DFT results

Compound, Space group, Functional, Remark, Formation energy [eV/atom], measured
Mo7CrN8, Cm, GGA-PBE, -, -0.4, -
VRuSi, "P6̄2m, #189", r2SCAN+rVV10, doubtful: it includes the strain energy of another functional's geometry, -0.5, -
4H-zinc sulfide, -, PBE+D3(BJ), doubtful: it includes the strain energy of another functional's geometry, -0.9, "ZnS (sphalerite, F-43m): formation enthalpy -205.98 kJ/mol, or -1.0674 eV/atom (298.15 K)"
TaW₂HfSe₈, "P6̄m2, #187", PET-OMat-S (machine-learned potential), doubtful: it includes the strain energy of another functional's geometry, -0.7, -
Cd₂PCl, "P4mm, #99", rev-vdW-DF2, -, -0.3, -
Fe4S3Te, P4mm, PBE+D3(BJ), -, -0.4, -
HfZrTi₂S₈, "P2/m, #10", PBE+D3(BJ), -, -1.5, -
ReNiAs, "F4̄3m, #216", MACE-MPA-0 (machine-learned potential), -, 0.7, -
MnCu₂F₆, "P2₁/c, #14", PBE+U, -, -2.2, -
La₂VMoN₄, "P6̄m2, #187", PET-MAD-S 1.6 (machine-learned potential), -, -1.0, -
Al₃B₅N₈, "Pmm2, #25", LDA, doubtful: it includes the strain energy of another functional's geometry, -1.1, -
K₄ZnSb₂, "C222₁, #20", WC, -, -0.4, -
LiMgC12, P6/mmm, GGA-PBEsol, doubtful: it includes the strain energy of another functional's geometry, 0.2, -
In₅PAs₂Sb₂, "R3m, #160", PET-OMat-S (machine-learned potential), -, -0.2, -
B₄PN₃, "P4̄3m, #215", GGA-PBE, -, -0.5, -
Cu₂SnGeO₆, "R3, #146", SevenNet-0 (machine-learned potential), -, -1.1, -
Sn4S5TeSe2, Cm, optB88-vdW, -, -0.4, -
HfCo4Al8, I4/mmm, GGA-PBEsol, -, -0.5, -
BaGe2P2, I4/mmm, PET-MAD-S 1.6 (machine-learned potential), -, -0.3, -
Cd₄Mg₂S₅Te, "P3m1, #156", GGA-PBE, -, -0.8, -
AuZr₂, "I4/mmm, #139", GGA-PBE, -, -0.4, -
Pt₂Co₃Ge₂Si₃, "P3m1, #156", SevenNet-0 (machine-learned potential), -, -0.1, -
TaNbSb2, Pc, GGA-PBEsol, -, -0.1, -
In7As3Sb4, Cm, GGA-PBEsol, -, -0.1, -